near-interfacial V_O in an amorphous Al₂O₃/SiO₂ bilayer, both layers amorphous, 3.2 Å deep in the a-Al₂O₃ layer measured from interface 2, bonded to 3 Al
functional: r2SCAN
remark: one site in one model; a metastable level in HSE06; not converged with the cell's size; the same calculation in HSE06 missed its lab check
(+1/0) charge transition level above the a-Al₂O₃ VBM: 2.45 eV

Co_4/m-WO₃(001) (clean surface), adsorbed without reacting with the surface
functional: rev-vdW-DF2
remark: the same calculation in r2SCAN+rVV10 missed its lab check; an atom lies within the surface; the heaped form may be barely stable, or a saddle
total energy difference, heaped or upright configuration minus flat-lying configuration: 0.87 eV

clean β-Ga₂O₃(010) surface, surface Ga atom (bonded to H and 3 O; 0.2 Å above the adsorbate-free surface's top heavy atom) beside reacted SiH3(NiPr2) (split into C6H16NSi (on Ga and O) and H (on Ga)), at a coverage of 0.73/nm²
functional: r2SCAN+rVV10
remark: the surface is metastable, as it has a lower form; other products may be lower
d_Ga-H: 1.53 Å
minimum Ga–O bond length: 1.77 Å
largest bond length d(Ga–O): 2.17 Å

α-cristobalite SiO₂(101) surface with 4.9 single silanol groups per nm², band of the symmetric Al-C stretch of CH3 bonded to Al (mixed with the rock of CH3 bonded to Al; the higher in wavenumber of 2 such; one mode per cell) at the reacting site after the step O-SiMe3* + Al2Me6 → O-Al2Me5* + SiMe4 (earlier: SiMe3(NMe2) binds at O-H and loses NMe2 as HNMe2), in-plane cell area of 1.6 nm²
functional: r2SCAN+rVV10
remark: not checked against measurements; the product may have lower forms
IR intensity per cell from the dynamic dipole normal to the surface: 3.0 km/mol

cubic gallium arsenide [F4̄3m], Si on the Ga sublattice at the As-terminated core of the Frank partial dislocation of vacancy character, partial with b = 1/3⟨111⟩ bounding a (111) stacking fault, ξ ∥ ⟨110⟩, lowest-energy core of those found, 1 defect per 16.0 Å of line length
functional: HSE06 on r2SCAN geometries
remark: the same calculation in r2SCAN missed its lab check in Si; includes the potential of a charged line, which depends on the cell
dislocation binding energy for a Fermi level 0.26 eV above the valence band maximum, positive if attractive: 0.43 eV
dislocation binding energy for a Fermi level 1.22 eV above the valence band maximum, positive if attractive: 1.03 eV

paraguanajuatite (bismuth selenide), point defect Sn_Bi, atoms exchanged with reservoirs of the pure elements
functional: r2SCAN+rVV10 with HSE06 band edges
remark: not checked against measurements
defect formation energy at mid-gap: 0.24 eV
equilibrium charge state for a mid-gap Fermi level: 1 e

the gas-phase dissociative ionization e⁻ + InCl2(iPr-amd) → InCl2⁺ + iPr-amd + 2 e⁻, iPr-amd: N,N'-diisopropylacetamidinato
functional: r2SCAN-D4//ωB97X-D3(BJ)
remark: not checked against measurements
thermodynamic threshold energy at 0 K: 11.66 eV

silyl-transfer reaction ReCl₅ + SiH₄ → Re(SiH₃)Cl₄ + HCl in the gas phase
functional: PW6B95-D3(BJ)//ωB97X-D3(BJ)
remark: not checked against measurements; strong spin-orbit coupling is left out
reaction enthalpy ΔH_r (298 K): 26.8 kJ/mol

monoclinic HfO₂(1̄11) with hydroxyl coverages of 2.3 OH/nm² (terminal) and 2.3 OH/nm² (bridging), reaction O-H* + Cu(hfac)(vtms) → O-Cu(vtms)* + Hhfac (first ligand exchange; vtms = vinyltrimethylsilane), A = 1.31 nm² per surface cell
functional: rev-vdW-DF2//r2SCAN+rVV10
remark: not checked against measurements; a bond of the adsorbed molecule has already changed; other bonds change too
adsorption energy before reaction (negative if bound): -1.51 eV

β-silicon nitride [P6₃/m], Hᵢ-V_N associate, N site surrounded by 3 Si atoms averaging 1.74 Å away, m_tot(q = -1) = 1 μB, m_tot(q = -2) = 0 μB, q = -1 not in its ground-state configuration
functional: HSE06
remark: one charge is never the lowest (negative U); such barriers missed their lab check, and real ones can be far lower
classical electron capture barrier at charge -1 from the configuration coordinate diagram: 0.49 eV
electron capture barrier from Marcus theory (initial charge state -1): 0.52 eV
E_b (Marcus), hole capture, q = -2: 1.33 eV

RuAl(110)/Pca2_1-Hf₀.₅Zr₀.₅O₂(001)/RuAl(110) heterostructure under short-circuit boundary conditions, 8 cation planes thick, ordered alloy, CsCl-type RuAl strained to fit the film, abrupt single-domain model, polarization counted from cubic fluorite, with 1/2 O removed and 1/2 F added for each outermost cation at its top interface, polarized toward the top interface
functional: RPBE on r2SCAN+rVV10 geometries
remark: not checked against measurements; includes any change in the interface's reconstruction
energy change from the stoichiometric interface (relative to O2 and F2 at 0 K, uncorrected): -0.28 eV per O replaced

cubic indium oxide, point defect As_O, net magnetization 0 μB (q = +3), 1 μB (q = +2), metastable geometry for q = +3
functional: r2SCAN
remark: it has rearranged away from the named sites; a lower electronic state was found; one charge is never the lowest (negative U); one vibration describes it poorly; from an extrapolated curve; such values missed their lab check
Huang–Rhys factor in charge state +2, starting from the geometry of charge state +3: 42

B at the coincidence interface of Ru(0001) with Ti(0001), one solute atom per 1.01 nm², matched at 16:13 surface cells, rotated by 13.9°, Ti strained by 2.2% and 2.2%
functional: r2SCAN
remark: this method missed its lab check; an idealized interface, with no sites tried inside the Ti; the conductor would break within itself first
Rice-Wang embrittlement energy per solute atom, signed negative for embrittlers and positive for cohesion enhancers, solute ending up on the Ru fracture surface: 0.34 eV
ΔW_sep per unit area, solute staying with the Ru slab on separation: 0.05 J/m^2

pristine In₀.₅Ga₀.₅As(110), etch step CH3F(g) → CH3 (on 1 As) + F (on 1 Ga) (CH3F breaking its C-F bond), simulation cell of 1.46 nm²
functional: r2SCAN+rVV10
remark: the alloy is an ordered stand-in
dipole change Δμ per cell along the outward surface normal (TS minus starting surface): 0.08 e Å
outward dipole moment of the cell with the products adsorbed, relative to the unreacted surface: -0.05 e Å

bilayer of GaSe-type GaInS2 (S-In-Ga-S from the bottom) on PtSe2 with its upper layer shifted 7/12 of the cell's long diagonal from AbC CaaC stacking, letters read from the bottom, capitals for anions, all layers strained to one lattice, AbC AbbA stacking at 1/3
functional: r2SCAN+rVV10
remark: not checked against measurements
energy relative to AbC AbbA stacking: 5.42 meV per unit cell
van der Waals gap (distance between facing atomic planes): 3.179 Å
electrostatic potential step Δφ across the slab (vacuum above minus below): 438.3 mV

polar orthorhombic (Pca21) ZrO2 with Gd on 12.5% of the cation sites and compensating vacancies on 3.12% of the O sites, (001) film at +2% biaxial strain, one quasi-random Zr28Gd4O62 cell
functional: HSE06 on r2SCAN+rVV10 geometries
remark: not checked against measurements; a more distorted form of the stress-free polar phase is lower; 4f levels left out
calculated band-gap energy (counting any defect levels): 5.0 eV

α-Al2O3 [R-3c], C on O's site next to Cl on O's site, charge 0, spin 1/2, about C1 symmetry, nucleus: Al with 5 O at 1.78 to 2.03 Å and 1 Cl at 2.28 Å, 4.86 Å from the atom with the most spin
functional: DD-PBE0 on HSE06 geometries
remark: the isotropic part lacks core polarization
²⁷Al Fermi contact coupling A_iso: 19.1 MHz
b(²⁷Al) = (A_∥ − A_iso)/2: 2.06 MHz

cubic aluminum phosphide [F4̄3m], Si_P at the Al core of the 30° Shockley partial dislocation, Burgers vector 1/6⟨112⟩, line along ⟨110⟩, glide plane (111), core structure: glide set, with its core atoms paired along the line, one defect per 15.5 Å of line
functional: HSE06 on r2SCAN geometries
remark: the same calculation in r2SCAN missed its lab check in Si; includes the potential of a charged line, which depends on the cell
dislocation binding energy for a Fermi level 1.21 eV above the valence band maximum, positive if attractive: 1.05 eV
dislocation binding energy for a Fermi level 2.28 eV above the valence band maximum, positive if attractive: 0.18 eV

rutile germanium dioxide [P4₂/mnm], point defect Ir_Ge, spin-polarized, total moment 2 μB at charge state +1 and 1 μB at charge state 0
functional: r2SCAN
remark: such values missed their lab check
emission linewidth at 0 K for electron capture by the +1 charge state: 0.54 eV

bare Ir(111), band of the symmetric Co-C stretch of CH bonded to two C and Co (one mode per cell) at the reacting site after the step CoCp(CO)2 → Co(C5H5)(CO)* + CO*, 1.0 nm² cell
functional: PBEsol
remark: the product may have lower forms
average bond length for the stretching mode: 2.052 Å

amorphous Ga-Zn oxide (Ga:Zn = 2:1), O atom (of a hydroxyl; neighbours Ga at 1.84 Å (which has 4 O), Zn at 2.00 Å (4 O); H at 0.973 Å; 0.97 Å from the defect) at interstitial H (charge +1; as a hydroxyl; nearest metals Ga at 2.5 Å, Zn at 2.6 Å, Ga at 3.2 Å, Zn at 3.3 Å and Ga at 3.3 Å), 1 eV broadening, energy scale calibrated to ZnO's measured peak
functional: LAK with a full core hole on r2SCAN geometries
remark: not checked against measurements; a learned potential made the glass; includes a lasting rearrangement of the glass
cross-section at the top of the only O K-edge NEXAFS peak: 1.43 Mb

tetragonal strontium titanate, Na_Sr-Na_Sr associate, charge -1, spin 1/2, about C1 symmetry, nucleus: Ti with 6 O at 1.84 to 2.09 Å, 2.07 Å from the atom with the most spin, mean of 2 alike
functional: r2SCAN on HSE06 geometries
remark: this charge is never the stable one; some of the distortion may be the host's own
nuclear quadrupole coupling constant C_Q of ⁴⁷Ti: -9.20 MHz
local spin population from Voronoi analysis: -0.025 electrons

a-GaZnO (Ga:Zn = 1:5), Zn atom (neighbours O at 1.95, 1.99 and 2.01 Å; H at 1.74 Å; nearest metal Zn at 2.89 Å; 1.74 Å from the defect) at an O vacancy holding one H (charge 0; as H on metal; the missing O was bonded to 1 Ga and 2 Zn; nearest metals Ga at 1.6 Å, Zn at 1.9 Å, Zn at 1.9 Å, Zn at 2.9 Å and Ga at 3.2 Å)
functional: HSE06 on r2SCAN geometries
remark: not checked against measurements; a learned potential made the glass; it may ionize in a larger cell; the isotropic part lacks core polarization; this form is never the stable one in HSE06
isotropic HFCC of ⁶⁷Zn: -18.1 MHz
⁶⁷Zn hyperfine coupling A_xx (smallest-magnitude principal value): -13.3 MHz
zinc-67 principal hyperfine parameter A of intermediate magnitude: -19.2 MHz
⁶⁷Zn hyperfine coupling A_zz (largest-magnitude principal value): -22.0 MHz

orthorhombic dinickel silicide [Pnma], Br bound to the Si vacancy, Br adjacent to 10 Ni
functional: r2SCAN
remark: rough, from a coarse k-mesh
relaxation volume: 9.5 Å^3

a-InZnO (In:Zn = 1:3), O atom (bonded to 2 In and 2 Zn; 2.91 Å from the defect) at interstitial H (charge -1; as a hydroxyl; nearest metals Zn at 2.5 Å, In at 2.5 Å, Zn at 2.6 Å, In at 2.7 Å and Zn at 2.7 Å)
functional: LAK on r2SCAN geometries
remark: such values missed their lab check; a learned potential made the glass; it may ionize in a larger cell; metals trap two of the electrons, and in HSE06 such forms are almost never as stable as charge +1
nuclear quadrupole coupling constant C_Q of ¹⁷O: -2.21 MHz

tetragonal Al₃Hf [I4/mmm], isolated [001] wire in vacuum, 0.63 nm in diameter,, Al3Ti-type (D022), 16 atoms per axial period, composition Al₁₂Hf₄, 300 K, transport along the wire
functional: r2SCAN
remark: not checked against measurements; partly reconstructed from the ideal cut; magnetic here, unlike the bulk, perhaps spuriously; gapped, so only thermal carriers conduct and the value is very unsure
ballistic conductance: 0.137 G₀
Sharvin conductance per unit cross section G_Sh/A: 0.0346 ×10¹⁵ S/m²
(G_bal/A)/(G_bal/A)_bulk: 0.0731
(σ/τ)/(σ/τ)_bulk at equal constant τ: 0.0212

amorphous Ga-Zn oxide (Ga:Zn = 5:1), O atom (neighbours Ga at 1.84 Å (which has 4 O), Ga at 1.89 Å (5 O), Zn at 2.02 Å (5 O)), defect-free, quenched sample 8
functional: r2SCAN
remark: not checked against measurements; a learned potential made the glass
initial-state chemical shift of the O 1s binding energy from its mean in the defect-free film: -0.09 eV

Li_Ni in a-Ni₅₀Ta₅₀, averaged over sites
functional: PBEsol on r2SCAN geometries
remark: the same calculation in r2SCAN missed its lab check; a learned potential made the glass; some hops end in hardly any well; only 2 sites gave a value; sites were chosen for an easy hop of the host's atom
activation energy offset from nickel self-diffusion by vacancy hopping (migration energy difference minus vacancy binding energy): -0.12 eV

LaAlO₃ (amorphous), one Ne atom, at one cell's bottleneck, in a ring of 1 Al, 3 La and 4 O atoms, centred 1.43 Å from the nearest atom of the undisturbed glass, closest contact Ne to O 2.36 Å
functional: r2SCAN on r2SCAN+rVV10 geometries
remark: not checked against measurements; a learned potential made the glass; bonds of the glass change; the top is approximate, as no saddle converged
permeation barrier (highest point on the lowest-barrier path through the glass, relative to the free gas): 2.24 eV
E_TS − E_min for diffusion (TS: highest point of the easiest path through the glass, min: lowest-energy site): 1.95 eV

interstitial C near the interface of SiO2 on 4H-SiC(1-100), 1.0 Å into the amorphous SiO2 from interface 2, bonded to 1 C + 3 Si at charge +2, bonded to 1 C + 2 Si at charge -2
functional: r2SCAN
remark: one site in one model; one charge is only metastable; not converged with the cell's size; its depth differs with its charge; the same calculation in HSE06 missed its lab check
defect level (-1/-2) above E_V of 4H-SiC: 3.20 eV

wurtzite AlN co-doped with Ca (16.7% of cation sites) and Ti (16.7% of cation sites), ε = -2% (biaxial), (0001) film, Al₃₂Ca₈Ti₈N₄₈ SQS supercell, collective wurtzite-to-wurtzite inversion via the layered-hexagonal geometry
functional: r2SCAN+rVV10
volume per cation at the transition state: 20.45 Å^3
c/a ratio at the transition state: 1.462
calculated band-gap energy (at the transition state): 0.9 eV

gas-phase ligand exchange Nb((CH3)3CN)(N(CH3)2)3 + BCl3 → Nb((CH3)3CN)(N(CH3)2)2Cl + BCl2N(CH3)2
functional: ωB97X-D3(BJ)
298 K reaction entropy at 1 bar: 13.5 J/(mol K)
ΔZPVE from reactants to products: 7.5 kJ/mol